First-principles data

| Formula | Symmetry | System | Functional | Remark | Result | lab value |
|---|---|---|---|---|---|---|
| AgHf₂ | Cmmm, no. 65 | - | PBEsol+SOC | - | density of electronic states g(E) within roughly 0.2 eV on either side of the Fermi level 1.244 states/eV per atom | - |
| PdPt₂La₃Mg₃ | P-62m, no. 189 | - | HSE06 | - | density of electronic states g(E) within roughly 0.2 eV on either side of the Fermi level 0.614 states/eV per atom | - |
| Ni3Pd3InSn | Pm | +1% biaxial strain in the (010) plane | PBEsol | - | density of electronic states g(E) within roughly 0.2 eV on either side of the Fermi level 0.763 states/eV per atom; strain energy 2.320 meV per atom; mean biaxial stress (tension positive) 2.689 GPa | - |
| YIr2Ge2 | P4/nmm | - | SOGGA11 | - | density of electronic states g(E) within roughly 0.2 eV on either side of the Fermi level 0.458 states/eV per atom | - |
| TaHfVS₆ | R3, no. 146 | - | rev-vdW-DF2 | - | density of electronic states g(E) within roughly 0.2 eV on either side of the Fermi level 0.506 states/eV per atom; spin polarization near the Fermi level 65.73 %; maximum local spin moment 1.430 μB | - |
| Cr₅Re | Cmmm, no. 65 | - | r2SCAN | - | density of electronic states g(E) within roughly 0.2 eV on either side of the Fermi level 0.840 states/eV per atom | - |
| Pd₂SrAsP₃ | Imm2, no. 44 | (010)-plane biaxial strain: -1.6% | PBEsol | - | density of electronic states g(E) within roughly 0.2 eV on either side of the Fermi level 0.178 states/eV per atom; strain energy 6.105 meV per atom; mean biaxial stress (tension positive) -3.272 GPa | - |
| VWCd₂N₄ | P-6m2, no. 187 | in the Cd₂WMoN₄ lattice | MS-B86bl | - | density of electronic states g(E) within roughly 0.2 eV on either side of the Fermi level 0.242 states/eV per atom; spin polarization near the Fermi level -19.91 %; maximum local spin moment 0.961 μB | - |
| GaNi₂Ru | P4/mmm, no. 123 | - | PBEsol | - | density of electronic states g(E) within roughly 0.2 eV on either side of the Fermi level 1.272 states/eV per atom; average band velocity magnitude at E_F 2.486 10⁵ m/s; spin polarization near the Fermi level -2.57 %; maximum local spin moment 0.078 μB | - |
| Cu₉Ni | Cm, no. 8 | - | PBEsol | - | density of electronic states g(E) within roughly 0.2 eV on either side of the Fermi level 0.384 states/eV per atom | - |
| NiGe | C2/m, no. 12 | (001)-plane biaxial strain: +1% | r²SCAN+rVV10 | - | density of electronic states g(E) within roughly 0.2 eV on either side of the Fermi level 0.366 states/eV per atom; strain energy 2.107 meV per atom; mean biaxial stress (tension positive) 2.676 GPa | - |
| LaIn₃As₂ | P-3m1, no. 164 | in the Li₃LaAs₂ lattice | PBEsol | - | density of electronic states g(E) within roughly 0.2 eV on either side of the Fermi level 0.564 states/eV per atom | - |
| Ti2TaCu6 | P6/mmm | at 6 GPa | vdW-DF-cx | - | density of electronic states g(E) within roughly 0.2 eV on either side of the Fermi level 0.474 states/eV per atom | - |
| Rh₄ZrY₃ | P4/mmm, no. 123 | (001)-plane biaxial strain: +1% | MS-B86bl | doubtful: the k-mesh, or the interpolation on it, may be too coarse | density of electronic states g(E) within roughly 0.2 eV on either side of the Fermi level 0.552 states/eV per atom | - |
| Mn₃Si | Pm-3n, no. 223 | - | MS-B86bl | - | density of electronic states g(E) within roughly 0.2 eV on either side of the Fermi level 1.241 states/eV per atom; spin polarization near the Fermi level 42.04 %; maximum local spin moment 0.713 μB | Mn3Si (DO3, Fm-3m): ordered moment 0.19 μB (for Mn, A,C site) |
| rutile NiO₂ | - | - | rVV10+SOC | - | density of electronic states g(E) within roughly 0.2 eV on either side of the Fermi level 0.863 states/eV per atom; maximum local spin moment 0.185 μB; maximum absolute m_orb over all atomic sites 0.008 μB | - |
| InCuNi₂ | P4/mmm, no. 123 | - | r2SCAN | - | density of electronic states g(E) within roughly 0.2 eV on either side of the Fermi level 0.334 states/eV per atom | - |
| Ag₄HgAs₂ | R-3m, no. 166 | - | HSE06 | - | density of electronic states g(E) within roughly 0.2 eV on either side of the Fermi level 0.222 states/eV per atom | - |
| GeSnS₂Te₂ | P-3m1, no. 164 | - | LDA | - | density of electronic states g(E) within roughly 0.2 eV on either side of the Fermi level 0.413 states/eV per atom | - |
| Pd₃IrZr₂Si₄ | P-4m2, no. 115 | - | r²SCAN+rVV10 | - | density of electronic states g(E) within roughly 0.2 eV on either side of the Fermi level 0.237 states/eV per atom | - |
| CoFe₃Si₄ | R3, no. 146 | - | optB88-vdW | - | density of electronic states g(E) within roughly 0.2 eV on either side of the Fermi level 0.771 states/eV per atom; spin polarization near the Fermi level 27.39 %; maximum local spin moment 0.358 μB | - |
| Fe6Ga2N | P4/mmm | +1.6% biaxial strain in the (001) plane | r2SCAN | - | density of electronic states g(E) within roughly 0.2 eV on either side of the Fermi level 0.602 states/eV per atom; spin polarization near the Fermi level -51.44 %; maximum local spin moment 2.712 μB | - |
| In₂Ni₃Pd₂ | C2/m, no. 12 | shear strain of +3% between the [100] and [010] directions | r2SCAN | - | density of electronic states g(E) within roughly 0.2 eV on either side of the Fermi level 0.668 states/eV per atom; strain energy 2.551 meV per atom; shear stress σ_s 1.922 GPa | - |
| MnLiSb | P4/nmm, no. 129 | - | PBEsol | not the ground state | density of electronic states g(E) within roughly 0.2 eV on either side of the Fermi level 0.694 states/eV per atom; spin polarization near the Fermi level -24.82 %; maximum local spin moment 3.570 μB; E_MAE (easy axis > 0) 0.041 meV per atom; MCA energy density (+ easy axis, − easy plane) 0.316 MJ/m³; orbital part of the moment on the most strongly magnetic element 0.048 μB | - |